First-principles data

LaMoO₃ (Pnma) by r²SCAN+U (remark: without scattering by spins) => lattice thermal conductivity along a at 300 K by the Boltzmann equation in r2SCAN+U 5.26 W/(m K), lattice thermal conductivity along b at 300 K by the Boltzmann equation in r2SCAN+U 5.00 W/(m K), lattice thermal conductivity along c at 300 K by the Boltzmann equation in r2SCAN+U 5.37 W/(m K), lattice thermal conductivity in its best direction at 300 K by the Boltzmann equation in r2SCAN+U 5.37 W/(m K), mean lattice thermal conductivity with one isotope of each element at 300 K by the Boltzmann equation in r2SCAN+U 5.26 W/(m K)
HfWO₄ (I4₁/amd) by r²SCAN+U (remark: without scattering by spins) => lattice thermal conductivity along a at 300 K by the Boltzmann equation in r2SCAN+U 15.21 W/(m K), lattice thermal conductivity along b at 300 K by the Boltzmann equation in r2SCAN+U 15.21 W/(m K), lattice thermal conductivity along c at 300 K by the Boltzmann equation in r2SCAN+U 14.62 W/(m K), lattice thermal conductivity in its best direction at 300 K by the Boltzmann equation in r2SCAN+U 15.21 W/(m K), mean lattice thermal conductivity with one isotope of each element at 300 K by the Boltzmann equation in r2SCAN+U 15.07 W/(m K)
Al₂MoO₆ (P4₂/mnm) by r²SCAN+U => lattice thermal conductivity along a at 300 K by the Boltzmann equation in r2SCAN+U 13.43 W/(m K), lattice thermal conductivity along b at 300 K by the Boltzmann equation in r2SCAN+U 13.43 W/(m K), lattice thermal conductivity along c at 300 K by the Boltzmann equation in r2SCAN+U 11.45 W/(m K), lattice thermal conductivity in its best direction at 300 K by the Boltzmann equation in r2SCAN+U 13.43 W/(m K), free path beyond which half of the heat is carried at 300 K by the Boltzmann equation in r2SCAN+U 36.5 nm, mean lattice thermal conductivity with one isotope of each element at 300 K by the Boltzmann equation in r2SCAN+U 13.05 W/(m K)
PdCrSbO₆ (P4₂nm) by r²SCAN+U (remark: without scattering by spins) => lattice thermal conductivity along a at 300 K by the Boltzmann equation in r2SCAN+U 25.15 W/(m K), lattice thermal conductivity along b at 300 K by the Boltzmann equation in r2SCAN+U 25.15 W/(m K), lattice thermal conductivity along c at 300 K by the Boltzmann equation in r2SCAN+U 36.88 W/(m K), lattice thermal conductivity in its best direction at 300 K by the Boltzmann equation in r2SCAN+U 36.88 W/(m K), mean lattice thermal conductivity with one isotope of each element at 300 K by the Boltzmann equation in r2SCAN+U 29.66 W/(m K)
BaFe(PO₄)₂ (C2/m) by r²SCAN+U (remark: without scattering by electrons or spins; metallic, and in good metals electrons carry most of the heat; the lattice part leaves out scattering by electrons, so may be too high) => lattice thermal conductivity along a at 300 K by the Boltzmann equation in r2SCAN+U 1.54 W/(m K), lattice thermal conductivity along b at 300 K by the Boltzmann equation in r2SCAN+U 2.28 W/(m K), lattice thermal conductivity along c at 300 K by the Boltzmann equation in r2SCAN+U 1.42 W/(m K), lattice thermal conductivity in its best direction at 300 K by the Boltzmann equation in r2SCAN+U 2.28 W/(m K), mean lattice thermal conductivity with one isotope of each element at 300 K by the Boltzmann equation in r2SCAN+U 1.74 W/(m K)
WO2F (C2/c) by r²SCAN+U (remark: without scattering by spins) => lattice thermal conductivity along a at 300 K by the Boltzmann equation in r2SCAN+U 10.90 W/(m K), lattice thermal conductivity along b at 300 K by the Boltzmann equation in r2SCAN+U 12.57 W/(m K), lattice thermal conductivity along c at 300 K by the Boltzmann equation in r2SCAN+U 12.89 W/(m K), lattice thermal conductivity in its best direction at 300 K by the Boltzmann equation in r2SCAN+U 12.89 W/(m K), mean lattice thermal conductivity with one isotope of each element at 300 K by the Boltzmann equation in r2SCAN+U 11.88 W/(m K)
magnesium dititanate (MgTi₂O₅) (C2/c) by r²SCAN+U => lattice thermal conductivity along a at 300 K by the Boltzmann equation in r2SCAN+U 7.49 W/(m K), lattice thermal conductivity along b at 300 K by the Boltzmann equation in r2SCAN+U 7.42 W/(m K), lattice thermal conductivity along c at 300 K by the Boltzmann equation in r2SCAN+U 9.01 W/(m K), lattice thermal conductivity in its best direction at 300 K by the Boltzmann equation in r2SCAN+U 9.04 W/(m K), free path beyond which half of the heat is carried at 300 K by the Boltzmann equation in r2SCAN+U 32.9 nm, mean lattice thermal conductivity with one isotope of each element at 300 K by the Boltzmann equation in r2SCAN+U 8.01 W/(m K)
double perovskite Tb₂NiMnO₆ by r²SCAN+U (remark: without scattering by spins) => lattice thermal conductivity along a at 300 K by the Boltzmann equation in r2SCAN+U 7.17 W/(m K), lattice thermal conductivity along b at 300 K by the Boltzmann equation in r2SCAN+U 6.91 W/(m K), lattice thermal conductivity along c at 300 K by the Boltzmann equation in r2SCAN+U 7.55 W/(m K), lattice thermal conductivity in its best direction at 300 K by the Boltzmann equation in r2SCAN+U 8.14 W/(m K), mean lattice thermal conductivity with one isotope of each element at 300 K by the Boltzmann equation in r2SCAN+U 7.41 W/(m K)
TlCrP₂O₇ (P2₁/c) by r²SCAN+U (remark: without scattering by spins) => lattice thermal conductivity along a at 300 K by the Boltzmann equation in r2SCAN+U 1.25 W/(m K), lattice thermal conductivity along b at 300 K by the Boltzmann equation in r2SCAN+U 1.37 W/(m K), lattice thermal conductivity along c at 300 K by the Boltzmann equation in r2SCAN+U 1.61 W/(m K), lattice thermal conductivity in its best direction at 300 K by the Boltzmann equation in r2SCAN+U 1.61 W/(m K), mean lattice thermal conductivity with one isotope of each element at 300 K by the Boltzmann equation in r2SCAN+U 1.41 W/(m K)
Mg₂VCl₆ (C2/m) by r²SCAN+U+rVV10 (remark: without scattering by spins) => lattice thermal conductivity along a at 300 K by the Boltzmann equation in r2SCAN+U 4.84 W/(m K), lattice thermal conductivity along b at 300 K by the Boltzmann equation in r2SCAN+U 11.20 W/(m K), lattice thermal conductivity along c at 300 K by the Boltzmann equation in r2SCAN+U 3.95 W/(m K), mean lattice thermal conductivity with one isotope of each element at 300 K by the Boltzmann equation in r2SCAN+U 7.39 W/(m K), lattice thermal conductivity in r2SCAN+U with dispersion forces at 300 K in the best direction 11.2 W/(m K)
MnVO₄ (Imma) by r²SCAN+U+rVV10 (remark: without scattering by spins) => lattice thermal conductivity along a at 300 K by the Boltzmann equation in r2SCAN+U 20.63 W/(m K), lattice thermal conductivity along b at 300 K by the Boltzmann equation in r2SCAN+U 16.65 W/(m K), lattice thermal conductivity along c at 300 K by the Boltzmann equation in r2SCAN+U 5.57 W/(m K), mean lattice thermal conductivity with one isotope of each element at 300 K by the Boltzmann equation in r2SCAN+U 14.30 W/(m K), lattice thermal conductivity in its best direction at 300 K by the Boltzmann equation in r2SCAN+U 20.63 W/(m K)
BaY₂NiO₅ (Immm) by r²SCAN+U (remark: without scattering by spins) => lattice thermal conductivity along a at 300 K by the Boltzmann equation in r2SCAN+U 3.98 W/(m K), lattice thermal conductivity along b at 300 K by the Boltzmann equation in r2SCAN+U 3.38 W/(m K), lattice thermal conductivity along c at 300 K by the Boltzmann equation in r2SCAN+U 2.67 W/(m K), lattice thermal conductivity in its best direction at 300 K by the Boltzmann equation in r2SCAN+U 3.98 W/(m K), mean lattice thermal conductivity with one isotope of each element at 300 K by the Boltzmann equation in r2SCAN+U 3.35 W/(m K)
Li₃Cr₂VO₆ (C2/m) by r²SCAN+U (remark: without scattering by spins) => lattice thermal conductivity along a at 300 K by the Boltzmann equation in r2SCAN+U 9.94 W/(m K), lattice thermal conductivity along b at 300 K by the Boltzmann equation in r2SCAN+U 16.01 W/(m K), lattice thermal conductivity along c at 300 K by the Boltzmann equation in r2SCAN+U 7.99 W/(m K), lattice thermal conductivity in its best direction at 300 K by the Boltzmann equation in r2SCAN+U 16.01 W/(m K), mean lattice thermal conductivity with one isotope of each element at 300 K by the Boltzmann equation in r2SCAN+U 11.99 W/(m K)
chromium(III) fluoride (CrF₃) (R3̄c) by r²SCAN+U (remark: without scattering by spins) => lattice thermal conductivity along a at 300 K by the Boltzmann equation in r2SCAN+U 15.69 W/(m K), lattice thermal conductivity along b at 300 K by the Boltzmann equation in r2SCAN+U 15.69 W/(m K), lattice thermal conductivity along c at 300 K by the Boltzmann equation in r2SCAN+U 26.44 W/(m K), lattice thermal conductivity in its best direction at 300 K by the Boltzmann equation in r2SCAN+U 26.44 W/(m K), mean lattice thermal conductivity with one isotope of each element at 300 K by the Boltzmann equation in r2SCAN+U 19.31 W/(m K)
Pb₂Ti₄O₉F₂ (C2/m) by r²SCAN+U => lattice thermal conductivity along a at 300 K by the Boltzmann equation in r2SCAN+U 1.63 W/(m K), lattice thermal conductivity along b at 300 K by the Boltzmann equation in r2SCAN+U 2.83 W/(m K), lattice thermal conductivity along c at 300 K by the Boltzmann equation in r2SCAN+U 1.66 W/(m K), lattice thermal conductivity in its best direction at 300 K by the Boltzmann equation in r2SCAN+U 2.83 W/(m K), free path beyond which half of the heat is carried at 300 K by the Boltzmann equation in r2SCAN+U 1.5 nm, mean lattice thermal conductivity with one isotope of each element at 300 K by the Boltzmann equation in r2SCAN+U 2.03 W/(m K)
BaSr₂Y₂Cu₂PtO₁₀ (Cm) by r²SCAN+U (remark: without scattering by spins) => lattice thermal conductivity along a at 300 K by the Boltzmann equation in r2SCAN+U 1.92 W/(m K), lattice thermal conductivity along b at 300 K by the Boltzmann equation in r2SCAN+U 2.58 W/(m K), lattice thermal conductivity along c at 300 K by the Boltzmann equation in r2SCAN+U 2.33 W/(m K), lattice thermal conductivity in its best direction at 300 K by the Boltzmann equation in r2SCAN+U 2.58 W/(m K), mean lattice thermal conductivity with one isotope of each element at 300 K by the Boltzmann equation in r2SCAN+U 2.23 W/(m K)
MgCo₂Tc₂O₈ (Imm2) by r²SCAN+U (remark: without scattering by spins) => lattice thermal conductivity along a at 300 K by the Boltzmann equation in r2SCAN+U 27.51 W/(m K), lattice thermal conductivity along b at 300 K by the Boltzmann equation in r2SCAN+U 26.53 W/(m K), lattice thermal conductivity along c at 300 K by the Boltzmann equation in r2SCAN+U 27.02 W/(m K), lattice thermal conductivity in its best direction at 300 K by the Boltzmann equation in r2SCAN+U 27.51 W/(m K), mean lattice thermal conductivity with one isotope of each element at 300 K by the Boltzmann equation in r2SCAN+U 27.11 W/(m K)
Cu3MgV4O14 (P1) by r²SCAN+U (remark: without scattering by spins) => lattice thermal conductivity along a at 300 K by the Boltzmann equation in r2SCAN+U 1.57 W/(m K), lattice thermal conductivity along b at 300 K by the Boltzmann equation in r2SCAN+U 1.53 W/(m K), lattice thermal conductivity along c at 300 K by the Boltzmann equation in r2SCAN+U 1.85 W/(m K), lattice thermal conductivity in its best direction at 300 K by the Boltzmann equation in r2SCAN+U 1.93 W/(m K), mean lattice thermal conductivity with one isotope of each element at 300 K by the Boltzmann equation in r2SCAN+U 1.58 W/(m K)
ZnFe(CO3)2 (R-3) by r²SCAN+U (remark: without scattering by spins) => lattice thermal conductivity along a at 300 K by the Boltzmann equation in r2SCAN+U 5.67 W/(m K), lattice thermal conductivity along b at 300 K by the Boltzmann equation in r2SCAN+U 5.81 W/(m K), lattice thermal conductivity along c at 300 K by the Boltzmann equation in r2SCAN+U 5.27 W/(m K), lattice thermal conductivity in its best direction at 300 K by the Boltzmann equation in r2SCAN+U 5.89 W/(m K), mean lattice thermal conductivity with one isotope of each element at 300 K by the Boltzmann equation in r2SCAN+U 5.52 W/(m K)
nickel sulfate (NiSO₄) (Cmcm) by r²SCAN+U+rVV10 (remark: without scattering by spins) => lattice thermal conductivity along a at 300 K by the Boltzmann equation in r2SCAN+U 15.45 W/(m K), lattice thermal conductivity along b at 300 K by the Boltzmann equation in r2SCAN+U 10.81 W/(m K), lattice thermal conductivity along c at 300 K by the Boltzmann equation in r2SCAN+U 11.01 W/(m K), mean lattice thermal conductivity with one isotope of each element at 300 K by the Boltzmann equation in r2SCAN+U 12.64 W/(m K), lattice thermal conductivity in its best direction at 300 K by the Boltzmann equation in r2SCAN+U 15.45 W/(m K)
cobalt(II) iodate (Co(IO₃)₂) (P2₁) by r²SCAN+U (remark: without scattering by spins) => lattice thermal conductivity along a at 300 K by the Boltzmann equation in r2SCAN+U 2.69 W/(m K), lattice thermal conductivity along b at 300 K by the Boltzmann equation in r2SCAN+U 1.53 W/(m K), lattice thermal conductivity along c at 300 K by the Boltzmann equation in r2SCAN+U 2.50 W/(m K), lattice thermal conductivity in its best direction at 300 K by the Boltzmann equation in r2SCAN+U 2.69 W/(m K), mean lattice thermal conductivity with one isotope of each element at 300 K by the Boltzmann equation in r2SCAN+U 2.24 W/(m K)
monoclinic Gd₂MoO₆ by r²SCAN+U (remark: without scattering by spins) => lattice thermal conductivity along a at 300 K by the Boltzmann equation in r2SCAN+U 2.49 W/(m K), lattice thermal conductivity along b at 300 K by the Boltzmann equation in r2SCAN+U 2.33 W/(m K), lattice thermal conductivity along c at 300 K by the Boltzmann equation in r2SCAN+U 3.23 W/(m K), lattice thermal conductivity in its best direction at 300 K by the Boltzmann equation in r2SCAN+U 3.29 W/(m K), mean lattice thermal conductivity with one isotope of each element at 300 K by the Boltzmann equation in r2SCAN+U 2.71 W/(m K)
Na₃Co₃MnO₈ (R3̄m) by r²SCAN+U (remark: without scattering by spins) => lattice thermal conductivity along a at 300 K by the Boltzmann equation in r2SCAN+U 20.47 W/(m K), lattice thermal conductivity along b at 300 K by the Boltzmann equation in r2SCAN+U 20.47 W/(m K), lattice thermal conductivity along c at 300 K by the Boltzmann equation in r2SCAN+U 5.64 W/(m K), lattice thermal conductivity in its best direction at 300 K by the Boltzmann equation in r2SCAN+U 20.47 W/(m K), mean lattice thermal conductivity with one isotope of each element at 300 K by the Boltzmann equation in r2SCAN+U 15.54 W/(m K)
PbCu₂O₂ (C2/c) by r²SCAN+U => lattice thermal conductivity along a at 300 K by the Boltzmann equation in r2SCAN+U 3.10 W/(m K), lattice thermal conductivity along b at 300 K by the Boltzmann equation in r2SCAN+U 2.39 W/(m K), lattice thermal conductivity along c at 300 K by the Boltzmann equation in r2SCAN+U 3.06 W/(m K), lattice thermal conductivity in its best direction at 300 K by the Boltzmann equation in r2SCAN+U 3.21 W/(m K), free path beyond which half of the heat is carried at 300 K by the Boltzmann equation in r2SCAN+U 20.2 nm, mean lattice thermal conductivity with one isotope of each element at 300 K by the Boltzmann equation in r2SCAN+U 2.68 W/(m K)
Mg₃NiO₄ (Pm3̄m) by r²SCAN+U (remark: without scattering by spins) => lattice thermal conductivity along a at 300 K by the Boltzmann equation in r2SCAN+U 38.07 W/(m K), lattice thermal conductivity along b at 300 K by the Boltzmann equation in r2SCAN+U 38.07 W/(m K), lattice thermal conductivity along c at 300 K by the Boltzmann equation in r2SCAN+U 38.07 W/(m K), lattice thermal conductivity in its best direction at 300 K by the Boltzmann equation in r2SCAN+U 38.07 W/(m K), mean lattice thermal conductivity with one isotope of each element at 300 K by the Boltzmann equation in r2SCAN+U 40.17 W/(m K)
BaMn(AsO₄)₂ (C2/m) by r²SCAN+U (remark: without scattering by spins) => lattice thermal conductivity along a at 300 K by the Boltzmann equation in r2SCAN+U 2.14 W/(m K), lattice thermal conductivity along b at 300 K by the Boltzmann equation in r2SCAN+U 3.47 W/(m K), lattice thermal conductivity along c at 300 K by the Boltzmann equation in r2SCAN+U 1.50 W/(m K), lattice thermal conductivity in its best direction at 300 K by the Boltzmann equation in r2SCAN+U 3.47 W/(m K), mean lattice thermal conductivity with one isotope of each element at 300 K by the Boltzmann equation in r2SCAN+U 2.36 W/(m K)
T′-phase praseodymium cuprate by r²SCAN+U (remark: without scattering by spins) => lattice thermal conductivity along a at 300 K by the Boltzmann equation in r2SCAN+U 8.91 W/(m K), lattice thermal conductivity along b at 300 K by the Boltzmann equation in r2SCAN+U 8.91 W/(m K), lattice thermal conductivity along c at 300 K by the Boltzmann equation in r2SCAN+U 4.37 W/(m K), lattice thermal conductivity in its best direction at 300 K by the Boltzmann equation in r2SCAN+U 8.91 W/(m K), mean lattice thermal conductivity with one isotope of each element at 300 K by the Boltzmann equation in r2SCAN+U 7.43 W/(m K)
Cd₂Mn₃O₈ (C2/m) by r²SCAN+U (remark: without scattering by spins) => lattice thermal conductivity along a at 300 K by the Boltzmann equation in r2SCAN+U 9.05 W/(m K), lattice thermal conductivity along b at 300 K by the Boltzmann equation in r2SCAN+U 10.29 W/(m K), lattice thermal conductivity along c at 300 K by the Boltzmann equation in r2SCAN+U 12.51 W/(m K), lattice thermal conductivity in its best direction at 300 K by the Boltzmann equation in r2SCAN+U 12.55 W/(m K), mean lattice thermal conductivity with one isotope of each element at 300 K by the Boltzmann equation in r2SCAN+U 10.49 W/(m K)
MnZr₂O₆ (C2/m) by r²SCAN+U (remark: without scattering by spins) => lattice thermal conductivity along a at 300 K by the Boltzmann equation in r2SCAN+U 15.54 W/(m K), lattice thermal conductivity along b at 300 K by the Boltzmann equation in r2SCAN+U 16.74 W/(m K), lattice thermal conductivity along c at 300 K by the Boltzmann equation in r2SCAN+U 12.96 W/(m K), lattice thermal conductivity in its best direction at 300 K by the Boltzmann equation in r2SCAN+U 16.74 W/(m K), mean lattice thermal conductivity with one isotope of each element at 300 K by the Boltzmann equation in r2SCAN+U 14.94 W/(m K)